DFT results

crystal  space group  functional  theoretical Eg (direct) [eV]  theoretical electronic band gap Eg with SOC included [eV]  theoretical lowest direct energy gap with spin–orbit effects [eV]
LiNiPaSe3  P2_1/m, #11  DFT-HSE06  0.87  0.81  0.85
SrAgSbTe3  P2_1/m, #11  DFT-HSE06  1.23  0.90  1.00
Sr4GeTeI2  P2/m  DFT-HSE06  0.56  0.55  0.55
RbNaRe2O8  C2/m  DFT-HSE06  5.87  5.81  5.83